Calculated properties

## Al<sub>2</sub>Mg<sub>3</sub>N<sub>4</sub> [C2/c, #15]
r2SCANh results
cell volume per atom: 10.7 Å³/atom

## α-B<sub>2</sub>MnO<sub>4</sub>
r2SCAN+U results
cell volume per atom: 8.3 Å³/atom